Simulation summary

chalcopyrite CuAlSe2 (I-42d); r²SCAN; formation enthalpy: -0.75 eV/atom
orthorhombic BaMnSc₂S₅ (Cmcm); r²SCAN; formation enthalpy: -2.01 eV/atom
monoclinic PdTa₂O₇ (P2₁/c); r2SCAN+rVV10; formation enthalpy: -2.23 eV/atom
triclinic IrWSe₅ (P1̄); r2SCAN+rVV10; formation enthalpy: -0.40 eV/atom
monoclinic K₂Ti₅Te₈ (P2/m); r²SCAN; formation enthalpy: -0.95 eV/atom
cubic CaY₂O₄ (Fd3̄m); r2SCANh; formation enthalpy: -3.64 eV/atom
trigonal Zn₄SiN₄ (P31m); r²SCAN; formation enthalpy: -0.41 eV/atom
D1a WNi₄; r²SCAN; formation enthalpy: -0.06 eV/atom
Rb10MoAs14O2S2I2 (P1); r2SCAN+rVV10; formation enthalpy: -0.87 eV/atom
Mn3InAl5 (P4/nmm); r²SCAN; formation enthalpy: -0.21 eV/atom
monoclinic Th₂C₂Sb (C2/c); r²SCAN; formation enthalpy: -0.73 eV/atom
trigonal CuGeC (P3); r²SCAN; formation enthalpy: 0.07 eV/atom